Compound  Symmetry  System  experimental value  Theory  Remark  Result
Nb4Sn3  I4/mmm, tetragonal  -  -  rMS-RPBEl  -  DOS near E_F (about ±0.2 eV) 0.650 states/eV per atom
ScRu2Co  P4/mmm  -  -  LDA  -  volume per atom 13.3 Å3/atom
Ag7Cu3  C2/m, monoclinic  at 4 GPa  -  GGA-PBEsol  -  DOS near E_F (about ±0.2 eV) 0.258 states/eV per atom
ordered Mg0.25Cd0.5Zn0.25Te  R3m, rhombohedral  -2.25% biaxial strain in the (0001) plane  -  PET-OMAD-S (machine-learned potential)  -  E_strained − E_unstrained 7.578 meV atom⁻¹; avg. in-plane stress (+ = tension) -1.683 GPa
Mg2ZrAu  I4/mmm, tetragonal  -  -  HSE  doubtful: it includes the strain energy of another functional's geometry  enthalpy of formation -0.30 eV/atom
LaInS2  R-3m, rhombohedral  -1.5% biaxial strain in the (0001) plane  -  r²SCAN  -  theoretical minimum direct energy gap 2.217 eV
Li2PbSnS2Se2  P-421m  -  -  r²SCAN  -  enthalpy of formation -0.93 eV/atom
NbMnAl  P63/mmc, hexagonal  on the lattice of NbMnGa  -  GGA-PBEsol  -  DOS near E_F (about ±0.2 eV) 0.726 states/eV per atom; spin polarization ratio near the Fermi energy -22.46 %; maximum atom-resolved spin moment 2.293 μB; MAE per atom (> 0 for easy axis) 0.039 meV atom⁻¹; magnetocrystalline anisotropy energy density (positive for an easy axis) 0.430 MJ/m³; M_orb for the most magnetic atomic species 0.039 μB
Y3AsS  P21/m, monoclinic  -  -  HSE  -  enthalpy of formation -1.57 eV/atom
InFeIr2  P4/mmm  P4/mmm order with 67% unlike pairs  -  r²SCAN  -  theoretical energy band gap 0.00 eV
ordered Ga0.5In0.5As  Pmc21, orthorhombic  -  Ga0.5In0.5As (alloy, F-43m): band gap = 0.72 eV (polycrystal, 300 K, direct, n = 5e16 to 2.5e18 cm-3, photoconductivity)  HSE  -  theoretical minimum direct energy gap 0.702 eV
SnNi3S4  P-43m, cubic  -  -  PET-OMat-S (machine-learned potential)  -  wavenumber of the lowest-lying optical phonon at the Brillouin zone centre (negative if imaginary) 71.24 cm^-1